Ge3IrLa (I4mm, tetragonal), (100)-oriented surface, 6.7-Å-thick slab / DFT-PBE / work function: 4.0 eV
IrSi2Ti (P21/m, monoclinic), (100)-oriented surface, 9.2-Å-thick slab / PET-OMAD-S (machine-learned potential) / surface energy: 1.2 J/m²
AsGaInP (R3m, rhombohedral), (11-20)-oriented surface, 8.1-Å-thick slab / DFT-r2SCAN / ionization potential: 5.3 eV
cubic perovskite CaCl3Rb / DFT (LDA) / lattice constant a: 5.222 Å / density: 2.704 g/cm³ / mean distance to the nearest neighbour: 2.827 Å / mean distance from Ca to its 6 nearest neighbours: 2.611 Å
TiSe2, Zr substituting for Ti in a sheet, 1 in 12 / DFT-PBE / lattice constant a: 3.562 Å / height between the outermost atoms: 3.163 Å / mean distance from the doped site to its 6 nearest neighbours: 2.668 Å / change in area per atom: 1.231 %
Be3O4Sr (P-62c, hexagonal), point defect Ba_Sr, 1/6 substitution / DFT-r2SCAN (remark: doubtful: it includes the strain energy of another functional's geometry) / substitution energy: 0.5 eV
C54 Si2Ti (Fddd, orthorhombic), (010)-oriented surface, 10.2-Å-thick slab / DFT-PBE / density of states within about 0.2 eV of the Fermi level: 0.563 states/eV per atom
Ga5InTe6 (Cm, monoclinic), 2D sheet, 2 monolayers / PBE+D3(BJ) / ionization potential: 4.9 eV
orthorhombic GeNi (Pnma, orthorhombic) / DFT-PBE / density of states within about 0.2 eV of the Fermi level: 0.287 states/eV per atom
Sn3Si3N8 (Pm), Al substituting for Si (site 2 of 3), 1 in 6 / r2SCAN+D3(BJ) / net spin moment of the cell: 1 μB / largest spin moment on one atom: 0.136 μB
MnS (Cmc21, orthorhombic), neutral point defect Mn_i, 32-atom supercell, S-rich conditions / DFT-r2SCAN (remark: doubtful: it includes the strain energy of another functional's geometry) / formation energy: 4.4 eV
VPBr (P63mc), sheet, 1 layer / PBE+D3(BJ) / formation energy: -0.3 eV per atom
Ag3AuMg4 (Im-3m, cubic) / PET-MAD-S 1.6 (machine-learned potential) / volume: 18 Å³ per atom
CdPbTi2 (Pmmm, orthorhombic), point defect Al_Cd, 1/8 substitution / WC / density of states within about 0.4 eV of the Fermi level: 0.921 states/eV per atom
PbSc2Zn (P4/mmm, tetragonal), (110)-oriented surface, 4.9-Å-thick slab / DFT-PBEsol / surface energy: 1.0 J/m²
1T-NiTe2, (10-10)-oriented surface, 9.9-Å-thick slab / PET-OMat-S (machine-learned potential) / surface energy: 0.4 J/m²